compound	space group	case	method	strain energy [meV atom⁻¹]	average in-plane stress (tensile positive) [GPa]
Pb₂Ca₂KRb₃	#6	+1.5% biaxial strain in the (100) plane	r2SCAN	0.964	0.209